{"compound": "TiSTe", "space_group": "#10", "system": "I-for-Te substitution, substitution level 1/8", "method": "HSE06+D3(BJ)", "substitution energy [eV]": -0.5}
{"compound": "TiSnS2Se2", "space_group": "#164", "system": "Nb-for-Ti substitution, substitution level 1/4", "method": "PET-OMat-S+D3(BJ) (machine-learned potential)", "substitution energy [eV]": 1.0}
{"compound": "KSnBr3", "space_group": "Cmcm", "method": "GGA-PBEsol", "lowest optical phonon frequency at Γ (imaginary shown as negative) [cm⁻¹]": 13.26}
{"compound": "cesium lutetium silver fluoride Cs2LuAgF6", "space_group": "#225", "system": "(110)-oriented surface, 6.4 Å thick film", "method": "WC", "remark": "doubtful: it includes the strain energy of another functional's geometry", "specific surface energy [J/m2]": 0.3}
{"compound": "intermetallic Zr2Pt2AlBi (110)", "space_group": "#122", "system": "6.7 Å thick film", "method": "HSE06 hybrid DFT", "work function [eV]": 3.9}
{"compound": "CoTeO3 (001)", "space_group": "#62", "system": "7.9 Å thick film", "method": "HISS", "remark": "not the ground state", "maximum atom-resolved spin moment [μ_B]": 2.713}
{"compound": "intermetallic ZrTaRu", "system": "(110)-cut slab, approximately 11 Å thick, with Rh on the outermost Ru sites", "method": "r2SCAN meta-GGA", "N(E) within ~0.2 eV of EF [states/eV per atom]": 0.762}
{"compound": "Fe4Zn3", "system": "(001) film, about 10 Å thick ({100} on the underlying cubic axes), with In for the outermost Zn", "method": "HSE06 hybrid DFT", "remark": "doubtful", "work function [eV]": 3.8}
{"compound": "Pb2Sn2SeTe3", "space_group": "P1", "system": "Sb substituting for Se, 1 in 4", "method": "GGA-PBEsol", "calculated energy gap between occupied and unoccupied states [eV]": 0.000}
{"compound": "CaYRhGa", "space_group": "Amm2", "system": "(010) surface, 4.0 Å film", "method": "HSE06 hybrid DFT", "calculated energy band gap [eV]": 0.0}
{"compound": "palladium antimonide Pd3Sb2", "space_group": "#72", "system": "(010)-oriented surface, 10.9 Å thick film", "method": "HSE06 hybrid DFT", "remark": "doubtful: it includes the strain energy of another functional's geometry", "specific surface energy [J/m2]": 0.6}
{"compound": "Sc3SeS2", "space_group": "#71", "method": "r2SCAN meta-GGA", "cell parameter a [Å]": 3.743, "unit-cell parameter b [Å]": 5.295, "lattice constant c [Å]": 11.24}